DFT results

ordered MoAs1.5P0.5 (space group Cm) / r²SCAN / modulus of elasticity in shear: 104 GPa / Young's modulus: 257 GPa
ordered Cd0.25Zn0.75Se (space group I-42m) / r2SCAN+rVV10 / E_f: -0.79 eV per atom
CsCl-type CoAl, neutral cobalt vacancy, Co-rich limit / r²SCAN / ΔEf: 1.37 eV
Cu2HgSiTe2Se2 (space group P1) / r²SCAN / cell volume per atom: 25.3 Å3/atom